Simulation summary

- gas-phase reaction of InCl₃ with CH₃C(O)OH to form In(CH₃C(O)O)Cl₂ by proton transfer and HCl elimination: transition-state theory with Eckart tunneling on CCSD(T)//ωB97X-D3(BJ) (remark: the same calculation in ωB97M-V missed its lab check on rates; overstated, as the saddle lies below the reactants; its basis overbinds saddles with such heavy atoms, so the barrier is probably too low) log₁₀ of the rate coefficient in cm³ molecule⁻¹ s⁻¹ at 100 °C in the high-pressure limit -12.3, log₁₀ of the rate coefficient in cm³ molecule⁻¹ s⁻¹ at 200 °C in the high-pressure limit -12.7, log₁₀ of the rate coefficient in cm³ molecule⁻¹ s⁻¹ at 300 °C in the high-pressure limit -13.0, log₁₀ of the rate coefficient in cm³ molecule⁻¹ s⁻¹ at 400 °C in the high-pressure limit -13.1
- gas-phase reaction Ru(cyclo[CHCHCHCHN])(EtCp) + Si(NH2)4 → Ru(cyclo[CHCHCHCHN])(NHSi(NH2)3) + EtCpH, second reactant: a molecular model of an amino group; surface modeled: silicon nitride; EtCpH: 1-ethylcyclopentadiene: PBE0-D3(BJ)//ωB97X-D3(BJ) (remark: not checked against measurements; the saddle lies below the separated products; another of the model's groups binds in the highest saddle, which may lie too low) enthalpy of the singlet transition state relative to the separated reactants at 298 K 172.0 kJ/mol
- amorphous phase of In-Ga-Zn-O with 10:1:1 cation stoichiometry, In atom (neighbours O at 2.07, 2.10, 2.25, 2.25, 2.26 and 2.39 Å; nearest metal Zn at 3.14 Å), quenched, defect-free, sample ID 7: HSE06 ΔSCF on r2SCAN geometries (remark: not checked against measurements; a learned potential made the glass) In 3d chemical shift in binding energy, referenced to the average of all In sites in the defect-free film 0.13 eV
- bare monoclinic HfO2(-111), surface Hf atom (bonded to 6 O, and to N of the adsorbate; 1.3 Å below the adsorbate-free surface's top heavy atom) beside intact adsorbed NMe3, coverage 0.76 per nm²: HSE06 ΔSCF on r2SCAN+rVV10 geometries (remark: its lab check passed, but had no case like this; less sure for a transition metal in a compound) ΔE_B(Hf 4f7/2) relative to the substrate line 0.08 eV
- amorphous In-Zn oxide (In:Zn = 1:1), O atom (bonded to 1 In and 2 Zn; 3.14 Å from the defect) at an O vacancy with one H 3.6 Å away (charge -1; as H on metal; the missing O was bonded to 1 In and 3 Zn; the metals nearest to the vacant site are In at 2.0 Å, Zn at 2.1 Å, In at 2.4 Å, In at 2.6 Å and Zn at 3.1 Å): r²SCAN (remark: such values missed their lab check; a learned potential made the glass; it may ionize in a larger cell; metals trap two of the electrons, and in HSE06 such forms are almost never as stable as charge +1) C_Q(¹⁷O) 4.04 MHz, quadrupolar asymmetry parameter η_Q 0.70
- bond-breaking step HCOOH* → HCO* + OH* on Ru(101̄5) with a pre-adsorbed (Cp) layer of 1.8 nm⁻², A = 1.69 nm²: optB88-vdW//rev-vdW-DF2 (remark: the same calculation in rev-vdW-DF2 missed its lab check on clean surfaces' barriers; any barrier to entering the layer is left out) apparent activation energy relative to the gas-phase reactant -0.82 eV
- Te_ad on free-standing ML 2H-WSe₂: r2SCAN+rVV10 (remark: not checked against measurements) neutral defect formation energy relative to bulk Te 1.63 eV
- amorphous Al₃O₃N network, reaction Al-O + H2 → Al-H + H-O of one molecule with one Al-O bond, at one 1.78 Å bond picked for a low product, with the attacked Al bonded to 4 O and 1 N, and the leaving O to 3 Al at angles of 131° and 134° to the bond: PBE0-D3(BJ) on r2SCAN+rVV10 geometries (remark: not checked against measurements; a learned potential made the glass; the search is unsure in glasses with a metal) energy of the molecular precursor state relative to the gas-phase molecule plus the empty glass 0.60 eV
- (111) face of bare gold, ordered monolayer of the phosphonic acid C4H11O3P (R-PO(OH)2 → RPO3* + H2, R = butyl), coverage 3.43 molecules nm⁻², 1 per surface cell: optB88-vdW on rev-vdW-DF2 geometries (remark: not checked against measurements; without the herringbone reconstruction) per-molecule reaction energy ΔE_r (from the uncoated surface and gaseous reactant, ΔE_r < 0 favorable) 0.67 eV
- (111) face of bare aluminum, ordered monolayer of the thiol C8H18S (R-SH → RS* + ½ H2, R = octyl), coverage 4.15 molecules nm⁻², 2 per surface cell: rev-vdW-DF2 (remark: this kind of calculation missed its lab check; such changes were mostly too negative; a thicker slab binds a little more weakly) coating-induced work function change -0.89 eV
- cubic Y2O3 [Ia-3], F on O's site next to Ge on Y's site, charge -1, spin 1/2, on the Y site with 6 O at a mean 2.28 Å, about C1 symmetry, nucleus: F with 3 Y at 2.20 to 2.38 Å, part of the defect, 2.93 Å from the atom with the most spin: PBEsol on HSE06 geometries (remark: in a test radical the isotropic part was over 25% off the all-electron value) isotropic ¹⁹F hyperfine coupling constant -15.9 MHz, anisotropic ¹⁹F hyperfine constant b (A∥ = a + 2b) -2.65 MHz
- bare (0001) surface of α-Al₂O₃, Ta atom (bonded to 5 F, and to 3 O of the surface) of intact adsorbed TaF5, surface coverage 0.73 nm⁻²: PBEsol ΔSCF on r2SCAN+rVV10 geometries (remark: its lab check passed, but had no case like this; its calibration, in a metal, may not carry over; less sure, as electrons probably drifted into a level that the hole pulls down; less sure for a transition metal in a compound) BE(Ta 4f7/2) relative to E_vac of the surface prior to adsorption (single-line experimental calibration) 32.66 eV